DFT results

Compound  Symmetry  System  Method  Result  observed
Fe4GaB4  Immm  -  r2SCAN  mass density 7.15 g cm⁻³; energy above the convex hull of competing phases 45 meV atom⁻¹; E_coh 5.33 eV atom⁻¹; DOS at the Fermi level 0.40 per eV per atom  -
STl  No. 71  -  r2SCAN+rVV10  mass density 6.48 g cm⁻³; energy above the convex hull of competing phases 97 meV atom⁻¹; E_coh 2.95 eV atom⁻¹  STl (tetragonal, I4/mcm): density = 7.61 g/cm³
Bi2NiO6  No. 149  -  r2SCAN+U  mass density 8.16 g cm⁻³; energy above the convex hull of competing phases 92 meV atom⁻¹  -
AcNiIrGa2  P4/nmm  -  LDA  mass density 11.45 g cm⁻³; energy above the convex hull of competing phases 1 meV atom⁻¹; DOS at the Fermi level 0.49 per eV per atom  -
CsSc3Te5  No. 12  -  r2SCAN+rVV10  mass density 5.06 g cm⁻³; E_coh 4.36 eV atom⁻¹  -
CdCl2  P-3m1  -  r2SCAN+rVV10  mass density 4.11 g cm⁻³; E_coh 2.75 eV atom⁻¹  CdCl2 (R-3m): cohesive energy = 2.53 eV per atom; CdCl2 (hexagonal, R-3m): density = 4.05 g/cm³
O5SnZr2  No. 14  -  r2SCAN  mass density 5.92 g cm⁻³; E_coh 6.74 eV atom⁻¹  -
NaNbO3  No. 54  -  r2SCAN  mass density 3.96 g cm⁻³; E_coh 5.87 eV atom⁻¹  NaNbO3 (orthorhombic, Pbcm): density = 4.55 g/cm³
Al4NaPt2  No. 164  -  r2SCAN  mass density 6.28 g cm⁻³; E_coh 4.62 eV atom⁻¹; DOS at the Fermi level 0.319 per eV per atom  -
Ba2La7As3Se4S2  I4/mmm  -  r2SCAN  mass density 5.75 g cm⁻³; energy above the convex hull of competing phases 40 meV atom⁻¹; E_coh 5.30 eV atom⁻¹; DOS at the Fermi level 0.35 per eV per atom  -
Au3Cs2La6Te12  No. 63  -  r2SCAN  mass density 6.04 g cm⁻³; energy above the convex hull of competing phases 59 meV atom⁻¹; E_coh 4.12 eV atom⁻¹; DOS at the Fermi level 0.41 per eV per atom  -
B2Ca3N4  No. 221  ISPIN = 1  r2SCAN  mass density 2.59 g cm⁻³; E_coh 5.53 eV atom⁻¹  B2Ca3N4 (β, cubic, Im-3m): density = 2.511 g/cm³ (calculated from X-ray cell)
Ca5Sb3  No. 193  -  r2SCAN  mass density 3.79 g cm⁻³; energy above the convex hull of competing phases 12 meV atom⁻¹; E_coh 3.44 eV atom⁻¹; DOS at the Fermi level 0.10 per eV per atom  -
Ga8Os4Y3  No. 221  -  r2SCAN  mass density 9.71 g cm⁻³; energy above the convex hull of competing phases 236 meV atom⁻¹; E_coh 4.76 eV atom⁻¹; DOS at the Fermi level 0.51 per eV per atom  -
CoIr2Pt2Al4  I4/mmm  -  r2SCAN  mass density 12.97 g cm⁻³; E_coh 5.83 eV atom⁻¹; DOS at the Fermi level 0.242 per eV per atom  -
Ni4SnY  No. 65  -  r2SCAN  mass density 8.17 g cm⁻³; energy above the convex hull of competing phases 18 meV atom⁻¹; E_coh 4.69 eV atom⁻¹; DOS at the Fermi level 0.79 per eV per atom  -
Al2CsGaGeRu4  No. 129  -  r2SCAN+rVV10  mass density 7.59 g cm⁻³; energy above the convex hull of competing phases 112 meV atom⁻¹; E_coh 5.04 eV atom⁻¹; DOS at the Fermi level 0.73 per eV per atom  -
Ca16Sb2Si3Te7  No. 6  -  r2SCAN+rVV10  mass density 3.53 g cm⁻³; energy above the convex hull of competing phases 92 meV atom⁻¹; E_coh 3.88 eV atom⁻¹  -
LiSe2Si  No. 13  -  r2SCAN+rVV10  mass density 3.64 g cm⁻³; energy above the convex hull of competing phases 13 meV atom⁻¹; E_coh 3.80 eV atom⁻¹  -
GeTe2  No. 14  -  r2SCAN+rVV10  mass density 5.36 g cm⁻³; energy above the convex hull of competing phases 26 meV atom⁻¹; E_coh 3.04 eV atom⁻¹  -
Hf4IrMnOs2  No. 123  -  r2SCAN  mass density 16.60 g cm⁻³; energy above the convex hull of competing phases 27 meV atom⁻¹; E_coh 7.18 eV atom⁻¹; DOS at the Fermi level 0.19 per eV per atom  -
AgKO4Y2  No. 164  -  r2SCAN  mass density 4.97 g cm⁻³; energy above the convex hull of competing phases 4 meV atom⁻¹; E_coh 5.66 eV atom⁻¹  -
K8Na7RuC16  Pm  -  r2SCAN0  mass density 2.15 g cm⁻³; energy above the convex hull of competing phases 210 meV atom⁻¹  -
Br2MgO2Sr2  No. 139  -  r2SCAN+rVV10  mass density 4.75 g cm⁻³; energy above the convex hull of competing phases 37 meV atom⁻¹; E_coh 4.82 eV atom⁻¹  -
Lu4Sn3O12  P-1  -  r2SCAN  mass density 8.65 g cm⁻³; energy above the convex hull of competing phases 8 meV atom⁻¹; E_coh 6.15 eV atom⁻¹  -
CoScSi  No. 189  -  r2SCAN  mass density 4.93 g cm⁻³; energy above the convex hull of competing phases 87 meV atom⁻¹; E_coh 5.17 eV atom⁻¹; DOS at the Fermi level 0.28 per eV per atom  -
C3Hg4Ti4  No. 164  -  r2SCAN  mass density 10.27 g cm⁻³; E_coh 4.55 eV atom⁻¹; DOS at the Fermi level 0.35 per eV per atom  -
Mg4Bi3  P-3m1  -  r2SCAN+rVV10  mass density 5.97 g cm⁻³; energy above the convex hull of competing phases 89 meV atom⁻¹; E_coh 2.34 eV atom⁻¹; DOS at the Fermi level 0.30 per eV per atom  -
Ba2MnO6U  No. 87  -  r2SCAN+U  mass density 7.22 g cm⁻³; energy above the convex hull of competing phases -23 meV atom⁻¹  -
AsCs3  No. 185  -  r2SCAN+rVV10  mass density 4.33 g cm⁻³; energy above the convex hull of competing phases -63 meV atom⁻¹; E_coh 1.81 eV atom⁻¹  -
SiTe2  I-42d  -  r2SCAN  mass density 2.28 g cm⁻³; energy above the convex hull of competing phases 36 meV atom⁻¹; E_coh 3.13 eV atom⁻¹  SiTe2 (CdI2 type, P-3m1): density = 4.39 g/cm³ (pycnometry)
AsGa2Ge2Te  No. 164  -  r2SCAN+rVV10  mass density 5.36 g cm⁻³; energy above the convex hull of competing phases 45 meV atom⁻¹; E_coh 3.53 eV atom⁻¹  -